When the S_P defect in trigonal Ga3AlPAs3 (space group No. 156) (1-in-4 replacement) is calculated with DFT-HSE06, the calculated E_gap (HOMO-LUMO) is 0.000 eV. We ran DFT-HSE06 on the Re_Ir defect in A15 Ti3Ir (space group No. 223) (1-in-8 replacement) and found that its substitution energy is 2.09 eV. We ran vdW-DF3-opt2 on the Tl_Sn defect (site 3 of 3) in monoclinic Sn3Ge13 (space group No. 8) (1-in-6 replacement) (remark: doubtful: it includes the strain energy of another functional's geometry) and found that its substitution energy is 0.99 eV. When monoclinic SrCaYAgSe4 (space group No. 10) is calculated with MS-PBEl, the electron band mass is 0.47 m0. We ran DFT-PBEsol on monoclinic Sr2In3 (space group No. 12) and found that its electronic density of states near the Fermi level (within about 0.4 eV) is 0.749 states/eV per atom. We ran r²SCAN+D3(BJ)-ATM on the As_Si defect in tetragonal CeMo2CSi2 (space group No. 123) (1-in-8 replacement) and found that its electronic density of states near the Fermi level (within about 0.4 eV) is 1.221 states/eV per atom. We ran DFT-r2SCAN on the neutral N_i defect in cubic Ni7Sn (space group No. 225) (simulation box of 32 atoms) and found that its electronic density of states near the Fermi level (within about 0.4 eV) is 0.956 states/eV per atom, its spin polarisation of the electronic states near the Fermi level is -52.37 %, its net spin magnetisation per cell is 10.68 Bohr magnetons and its max. atomic spin moment m_s is 0.885 Bohr magnetons. When a thin (100)-oriented layer of Sr2Pd2Ga (thickness t ≈ 10 Å (ordered-cell indices), Eu substitution at the outermost Sr sites) is calculated with DFT-HSE06, the work function φ is 2.89 eV. When orthorhombic Nb2CuSi2 (space group No. 71) is calculated with DFT-PBEsol, the Θ_D (elastic) is 537.9 K. When hexagonal Hf2Mn3Ga (space group No. 194) is calculated with SevenNet-l3i5 (machine-learned potential), the incompressibility is 158 GPa. When Be substituting for Cu in CuAl2O4 (space group Fd-3m) (1 in 4) is calculated with DFT-PBEsol, the electronic density of states near the Fermi level (within about 0.4 eV) is 0.363 states/eV per atom, the spin polarisation of the electronic states near the Fermi level is -75.22 %, the net spin magnetisation per cell is 3 Bohr magnetons and the max. atomic spin moment m_s is 0.656 Bohr magnetons. When the Sb_Co defect in Heusler TaCo2Al (1-in-16 replacement) is calculated with OFR2 (remark: doubtful: it includes the strain energy of another functional's geometry), the substitution energy is 4.17 eV. We ran WC on the neutral Vac_Cu defect (site 2 of 3) in tetragonal La2Cu4Zn3In (space group No. 115) (simulation box of 30 atoms) and found that its electronic density of states near the Fermi level (within about 0.4 eV) is 0.679 states/eV per atom. We ran MACE-MPA-0 (machine-learned potential) on the (100) surface of In3Ga2As5 (space group C2) (9.4 Å film) and found that its surface energy γ is 0.74 J/m2. We ran optPBE-vdW on an isolated sheet of monoclinic Ca2MnBr6 (space group No. 12) (2-layer) and found that its calculated band gap E_g is 1.85 eV. We ran r²SCAN+SOC on the (100) facet of tetragonal CaAu4Cd2 (space group No. 139) (3.5 Å thick layer) and found that its work function φ is 4.89 eV. We ran DFT-r2SCAN on the (10-10) facet of hexagonal YScPt (space group No. 189) (6.1 Å thick layer) and found that its surface energy γ is 1.34 J/m2. We ran MEAM (force field) on the (001) facet of tetragonal Pt4Cu5 (space group No. 139) (5.7 Å thick layer) and found that its surface energy γ is 1.86 J/m2. We ran DFT-HSE06 on hexagonal Zn3HgS4 (space group No. 186) (remark: doubtful: it includes the strain energy of another functional's geometry) and found that its E_mix (ref. ZnS and HgS, both P63mc) is 9.55 meV per atom. We ran PET-OMat-S (machine-learned potential) on the (10-10) facet of hexagonal BaSr2Ag6 (space group No. 191) (7.1 Å thick layer) and found that its surface energy γ is 0.58 J/m2. When the Co_Ni defect (site 3 of 3) in monoclinic LaY2Ni9 (space group No. 12) (1-in-27 replacement) is calculated with DFT-PBEsol, the electronic density of states near the Fermi level (within about 0.4 eV) is 0.968 states/eV per atom, the spin polarisation of the electronic states near the Fermi level is -13.05 %, the net spin magnetisation per cell is 3.485 Bohr magnetons and the max. atomic spin moment m_s is 0.992 Bohr magnetons. We ran BLYP on the (11-20) facet of hexagonal palladium sulfide (space group No. 194) (10.8 Å thick layer) (remark: doubtful: it includes the strain energy of another functional's geometry) and found that its surface energy γ is 0.19 J/m2. When the Cr_Ta defect in orthorhombic tantalum pentoxide (space group No. 65) (1-in-8 replacement) is calculated with DFT-r2SCAN, the a is 3.818 Å, the unit cell dimension b is 12.78 Å, the unit-cell edge length c is 3.885 Å, the mean dopant-site bond length (CN = 6) is 1.882 Å and the relative change in volume per atom is -1.767 %. We ran DFT-PBEsol on monoclinic Mg2Hg2Te3Se (space group No. 6) and found that its hole effective mass (harmonic mean over directions) is 0.395 m0, its G_Hill is 13.32 GPa, its modulus of elasticity (Hill average) is 36.02 GPa, its maximum phonon frequency at Γ (simulation cell) is 275.9 cm⁻¹, its E_mix (ref. MgHgTe2 and MgHgSe2, both Pmn21) is -12.69 meV per atom and its ν (Hill average) is 0.352.